[DFT (PBEsol)] tungsten (#229), interstitial W at the ⟨100⟩ edge dislocation, ⟨100⟩(011) slip system, dislocation line along ⟨011⟩, one defect every 8.9 Å along the dislocation: distance of its best site from the core's centre = 1.3 Å, excess Voronoi volume of its best site in the clean core = 11.6 %